Calculated properties

We ran PET-MAD-S 1.6 (machine-learned potential) on Ca3ZnCd3 [Imm2] and found that its volume is 26.9 Å³ per atom.
When Be4Si3CN8 [No. 5] is calculated with GGA-PBEsol, the hole mass (harmonic mean over directions) is 0.710 m_e and the energy of mixing from BeCN2 and BeSiN2 in the I-42d structure is 64.46 meV/atom.
We ran r²SCAN on carbon incorporated on the nitrogen sublattice in In4NP3 [No. 38] (1 in every 4 substituted) and found that its lattice constant a is 3.985 Å, its lattice constant b is 8.083 Å, its lattice constant c is 11.42 Å, its mean distance from the doped site to its 4 nearest neighbours is 2.251 Å and its change in volume per atom is 0.091 %.
When hafnium germanate (HfGeO4) [No. 15] is calculated with DD-PBE0, the calculated widest gap near the Fermi level is 6.555 eV and the calculated gap between filled and empty levels is 6.555 eV.
When Al substituting for Ge (next to 4 Au and 4 Hf) in HfZrAu2Ge4 [P4mm] (1 in 16) is calculated with vdW-DF3-opt1, the density of states within about 0.4 eV of the Fermi level is 0.429 states/eV per atom.
We ran SevenNet-0+D3(BJ) (machine-learned potential) on silicon incorporated on the phosphorus sublattice in a sheet of germanium monophosphide (GeP) (1 in every 18 substituted) and found that its substitution energy is 0.86 eV.
We ran HSE on MgAg2SnSe4 [C2] and found that its mean electron effective mass is 0.14 electron masses.
When a 2D form of manganese disulphide (MnS2) [No. 166] (3 ML) is calculated with rMS-RPBEl, the net magnetic moment is 0.99 μB per atom.